Calculated properties

r2SCAN run on Sc2CS(11-20) slab [P63/mmc], d_slab = 8.5 Å finished: surface energy = 1.83 J m-2
r2SCAN+SOC run on ordered W0.5Mo0.5Si2C3 [P3m1], substitutional B impurity at the Si site (site 1 of 4), 1/16 substitution finished: near-Fermi-level density of states (DOS, window half-width ≈ 0.4 eV) = 0.281 states/eV per atom
r2SCAN run on Sn4SiCGe4 [P1] finished: average distance from Sn to the nearest atom = 2.345 Å
GLLB-SC run on Ba2PdPH [P21/m] finished: hole effective mass mh* harmonically averaged over directions = 0.394 m₀
PBEsol run on LaGaO3 [Imma] finished: formation energy per atom = -2.78 eV/atom
MACE-MPA-0 (machine-learned potential) run on Y10Ga3Bi3 [P-62m], neutral interstitial Ar, 32-site supercell, all Δμ = 0 relative to the elemental phases finished: ΔEf = -0.41 eV
PBEsol run on MoFe4Pt [F-43m] (remark: doubtful) finished: near-Fermi-level density of states (DOS, window half-width ≈ 0.4 eV) = 0.781 states/eV per atom, spin polarization around the Fermi energy = -2.88 %, largest local magnetic moment (spin contribution) = 1.695 μB
HSE06 run on Sn3GeO5 [P21], neutral Sn vacancy (site 3 of 3), 36-site supercell, all Δμ = 0 relative to the elemental phases finished: ΔEf = 1.64 eV
PBEsol run on ordered InAs0.6Sb0.4 [C2/m] (remark: without LO-TO splitting) finished: maximum zone-center phonon frequency (no LO-TO splitting) = 167 1/cm
N12 run on Ti2NbP [Cmcm] finished: volume = 14.9 Å^3/atom
r2SCAN run on Ni2AuIn2(100) slab [P4/mbm], d_slab = 6.9 Å finished: average nearest-neighbour interatomic distance = 2.559 Å, slab thickness between the outermost nuclei = 5.508 Å, smallest interatomic separation = 2.412 Å
PBEsol run on MnPt3Ni8 [P2/m], neutral antisite Ni on the Pt sublattice (next to 12 Ni), supercell of 24 atoms finished: near-Fermi-level density of states (DOS, window half-width ≈ 0.4 eV) = 1.436 states/eV per atom, spin polarization around the Fermi energy = -37.10 %, net spin magnetization integrated over the cell = 18.51 μB, largest local magnetic moment (spin contribution) = 3.186 μB
PBEsol run on CoAl5 [I4/mcm], neutral Co interstitial, Al-rich limit, 24-atom supercell finished: ΔEf = 0.86 eV
HSE12s run on Ca2VO4, (010) film, about 14 Å thick (on the ordered crystal's own axes) finished: largest local magnetic moment (spin contribution) = 0.869 μB
LAK run on Ni6AuAg3Sn2 [P3m1] (remark: doubtful: it includes the strain energy of another functional's geometry) finished: formation energy per atom = 0.19 eV/atom
HSE06 run on NbCo5 [Cmmm], (100) surface, 3.6 Å film finished: magnetic moment = 1.30 μ_B/atom
r2SCAN run on In2V2O7 [C2/m] finished: largest local magnetic moment (spin contribution) = 0.836 μB
OFR2 run on YNi4Sb2 [P42/mnm] finished: near-Fermi-level density of states (DOS, window half-width ≈ 0.4 eV) = 0.798 states/eV per atom
evGW@r2SCAN run on LiSrAs [Pnma] finished: calculated band gap = 2.00 eV
PET-MAD-S 1.6 (machine-learned potential) run on PtPdSi2(010) slab [Pmc21], d_slab = 18.0 Å finished: surface energy = 2.02 J m-2
PET-OMAD-S (machine-learned potential) run on Hf3Zr3TiN8 [R-3m], neutral N vacancy (6-fold site), 60-site supercell, all Δμ = 0 relative to the elemental phases finished: ΔEf = 4.58 eV
r2SCAN+SOC run on PdAu3Cu3Sn5 [Cm], neutral antisite Au on the Sn sublattice (site 2 of 5), 36-site supercell, all Δμ = 0 relative to the elemental phases (remark: doubtful: it includes the strain energy of another functional's geometry) finished: ΔEf = 0.67 eV
MACE-MPA-0 (machine-learned potential) run on Mn3Fe9Co2Ni [Cm] finished: B0 = 87 GPa
SevenNet-l3i5 (machine-learned potential) run on La2SeSO2 [Cmc21] finished: formation energy per atom = -2.64 eV/atom
r2SCAN run on MnFe2Al [I4/mmm], substitutional Ag impurity at the Mn site, 1/8 substitution (remark: doubtful: it includes the strain energy of another functional's geometry) finished: substitution energy = 3.39 eV
LDA run on SnP2O6F2 [P-3], ultrathin sheet, layer number N = 1 (remark: doubtful: it includes the strain energy of another functional's geometry) finished: formation energy per atom = -2.48 eV/atom
PBEsol+DMFT run on Hf6VCN6 [I4/mmm] finished: largest paramagnetic-state d-shell local moment at long times = 0.613 μB, maximum instantaneous local moment of a d shell = 1.868 μB
PBEsol run on Cs2SeF2Cl4 [I4/mmm], neutral Cl interstitial, 36-site supercell, all Δμ = 0 relative to the elemental phases (remark: doubtful) finished: ΔEf = 0.86 eV
PBEsol run on Sc6Sn2O [P-3m1] finished: near-Fermi-level density of states (DOS, window half-width ≈ 0.4 eV) = 1.080 states/eV per atom
HSE06 run on CsKZnSn [P21/m], substitutional Ge impurity at the Sn site, 1/8 substitution finished: calculated largest energy gap near the Fermi level = 0.557 eV, calculated HOMO-LUMO energy gap ΔEHL = 0.557 eV
r2SCAN+rVV10+SOC run on ordered Mg0.75Zn0.25Pt [C2/m], substitutional Pb impurity at the Mg site (next to 8 Pt and 4 Zn), 1/12 substitution (remark: doubtful: it includes the strain energy of another functional's geometry) finished: substitution energy = 2.28 eV
PBEsol run on Li4SnO4 [Cmcm] finished: hole effective mass mh* harmonically averaged over directions = 1.457 m₀, Voigt–Reuss–Hill shear modulus = 42.08 GPa, polycrystalline Young's modulus (Hill) = 107.0 GPa, highest Γ-point phonon frequency of the simulation cell = 677.9 1/cm, νH = 0.271, polycrystalline longitudinal elastic wave velocity vl = 6.020 km/s